| Formula | System | Functional | Remark | Result |
|---|---|---|---|---|
| Sc in place of one Si atom 1.4 Å below the Si-terminated NiSi2(111) surface | - | rev-vdW-DF2 | this method missed its lab check on pure metals | substitution energy (Sc taken from solid Sc, Si returned to solid Si) 0.01 eV; segregation energy (from the like site 4.6 Å deep, negative if this site is favored) 0.66 eV |
| single Pd_Si defect 4.5 Å beneath the Si-terminated CoSi2(111) surface | - | r2SCAN+rVV10 on rescaled rev-vdW-DF2 geometries | the same calculation in rev-vdW-DF2 missed its lab check on pure metals; the thin clean slab is slightly more stable with its upper planes slid | substitution energy (Pd taken from solid Pd, Si returned to solid Si) 1.02 eV; segregation energy (from the like site 6.1 Å deep, negative if this site is favored) -0.01 eV |
| As in place of one Zr atom 4.3 Å below the Si-terminated ZrSi2(021) surface | axes c < a < b | BEEF-vdW on rescaled rev-vdW-DF2 geometries | the same calculation in rev-vdW-DF2 missed its lab check on pure metals | substitution energy (As taken from gaseous AsH3 minus 3/2 H2, Zr returned to solid Zr) 3.82 eV |
| Ga_Ni defect 0.1 Å beneath the Ni/Si-terminated (010) surface of NiSi | gallium atom shifts off its nominal site on relaxing, crystal axes b < a < c | rev-vdW-DF2 | this method missed its lab check on pure metals | substitution energy (Ga taken from gaseous GaH3 minus 3/2 H2, Ni returned to ferromagnetic solid Ni) -1.15 eV; segregation energy (from the like site 5.0 Å deep, negative if this site is favored) -2.10 eV |
| one hydrogen atom incorporated in gamma-phase TiAl at the aluminum lattice site 2.7 Å below the (110) surface terminated by aluminum | indices of the four-atom cell, H sits at the side of the vacancy, whose formation is included | rev-vdW-DF2 | this method missed its lab check on pure metals | substitution energy (H taken from gaseous ½ H2, Al returned to solid Al) 2.06 eV; segregation energy (from the like site 5.5 Å deep, negative if this site is favored) 0.07 eV |
| H in place of one Rh atom 3.7 Å below the Rh(100) surface | H sits at the side of the vacancy, whose formation is included | RPBE on rescaled rev-vdW-DF2 geometries | the same calculation in rev-vdW-DF2 missed its lab check on pure metals | substitution energy (H taken from gaseous ½ H2, Rh returned to solid Rh) 1.75 eV |
| single Rh_Al defect 5.3 Å beneath the Al-terminated Al3Ta(110) surface | - | RPBE on rescaled rev-vdW-DF2 geometries | the same calculation in rev-vdW-DF2 missed its lab check on pure metals | substitution energy (Rh taken from solid Rh, Al returned to solid Al) -0.25 eV |
| Au on Zr's site in amorphous ZrB2 | mean over sites | PBEsol on r2SCAN geometries | not checked against measurements; a learned potential made the glass | substitution energy (against bulk Au and bulk Zr) 2.82 eV |
| P_W in a-W50Si20N30 | site average | RPBE on r2SCAN geometries | not checked against measurements; a learned potential made the glass | substitution energy (against bulk P and bulk W) 1.18 eV |
| La_Zr in a-Zr41Si11N48 | site average | PBEsol on r2SCAN geometries | not checked against measurements; a learned potential made the glass | substitution energy (against bulk La and bulk Zr) 1.33 eV |
| one substitutional hafnium atom on the titanium sublattice 4.6 Å beneath the Si/Ti-terminated (131) facet of TiSi2 in the C54 structure | axis convention a < b < c | r2SCAN+rVV10 on rescaled rev-vdW-DF2 geometries | the same calculation in rev-vdW-DF2 missed its lab check on pure metals | substitution energy (Hf taken from solid Hf, Ti returned to solid Ti) 0.35 eV |
| La_Ru in a-Ru72B28 | site average | PBEsol on r2SCAN geometries | not checked against measurements; a learned potential made the glass | substitution energy (against bulk La and bulk Ru) 1.21 eV |
| magnesium incorporated substitutionally at one site in the highest atomic plane of the stepped ruthenium (10-15) surface | - | r2SCAN+rVV10 on rescaled rev-vdW-DF2 geometries | the same calculation in rev-vdW-DF2 missed its lab check on pure metals | substitution energy (Mg taken from solid Mg, Ru returned to solid Ru) -1.48 eV; segregation energy (from the like site 3.9 Å deep, negative if this site is favored) -1.96 eV |
| Rh substituting for one Ta atom at a depth of 4.6 Å in Ta(110) | - | rev-vdW-DF2 | this method missed its lab check on pure metals | substitution energy (Rh taken from solid Rh, Ta returned to solid Ta) -1.37 eV |
| substitutional Pd atom in the top layer of Cu(100) | - | BEEF-vdW on rescaled rev-vdW-DF2 geometries | the same calculation in rev-vdW-DF2 missed its lab check on pure metals | substitution energy (Pd taken from solid Pd, Cu returned to solid Cu) -0.42 eV; segregation energy (from the like site 5.4 Å deep, negative if this site is favored) 0.00 eV |
| Mg on Zr's site in amorphous ZrB2 | mean over sites | PBEsol on r2SCAN geometries | not checked against measurements; a learned potential made the glass | substitution energy (against bulk Mg and bulk Zr) 1.96 eV |
| P_Cu in a-Cu50Ta50 | site average | RPBE on r2SCAN geometries | not checked against measurements; a learned potential made the glass; only 2 sites gave a value | substitution energy (against bulk P and bulk Cu) -1.34 eV |
| Ir_Al defect 4.3 Å beneath the Al/Rh-terminated (110) surface of RhAl | - | BEEF-vdW on rescaled rev-vdW-DF2 geometries | the same calculation in rev-vdW-DF2 missed its lab check on pure metals | substitution energy (Ir taken from solid Ir, Al returned to solid Al) 3.52 eV |
| single H_Co substitutional defect in the first atomic layer of ferromagnetic Co(0001) | H against the vacancy wall, formation of the vacancy counted | rev-vdW-DF2 | this method missed its lab check on pure metals; metastable, as the impurity lies lower away from the site | substitution energy (H taken from gaseous ½ H2, Co returned to ferromagnetic solid Co) 0.92 eV; segregation energy (from the like site 4.0 Å deep, negative if this site is favored) -0.92 eV |
| substitutional Nb on the Si site 4.5 Å below the Mo/Si-terminated (110) surface of tetragonal MoSi2 | - | rev-vdW-DF2 | this method missed its lab check on pure metals | substitution energy (Nb taken from solid Nb, Si returned to solid Si) 2.24 eV |
| Zn_Zr in a-Zr41Si11N48 | site average | RPBE on r2SCAN geometries | not checked against measurements; a learned potential made the glass | substitution energy (against bulk Zn and bulk Zr) 3.03 eV |
| single Sc_Al defect 5.8 Å beneath the Al-terminated RuAl(100) surface | - | r2SCAN+rVV10 on rescaled rev-vdW-DF2 geometries | the same calculation in rev-vdW-DF2 missed its lab check on pure metals | substitution energy (Sc taken from solid Sc, Al returned to solid Al) 0.36 eV |
| In_Zr in a-Ru50Zr50 | site average | RPBE on r2SCAN geometries | not checked against measurements; a learned potential made the glass; only 1 site gave a value | substitution energy (against bulk In and bulk Zr) 0.95 eV |
| substitutional S at the Si site 5.4 Å below the Sc-terminated ScSi(010) surface | axes labelled so that c < a < b | r2SCAN+rVV10 on rescaled rev-vdW-DF2 geometries | the same calculation in rev-vdW-DF2 missed its lab check on pure metals; run without spin, though it may be magnetic | substitution energy (S taken from gaseous H2S minus H2, Si returned to solid Si) -0.52 eV |